Simulation summary

With PBEsol, we obtain for diffusion of the interstitial F along the (211) twin boundary in C11b WSi2 (remark: not checked against measurements; some host atoms leave their sites in the lowest form) an E<sub>seg</sub> relative to the same defect in bulk WSi<sub>2</sub> (negative = bound) of -3.11 eV.